{"compound": "Li2W4O13", "space_group": "C2", "method": "r2SCAN", "remark": "without LO-TO splitting", "highest-frequency Γ mode without LO–TO splitting [cm⁻¹]": 1031}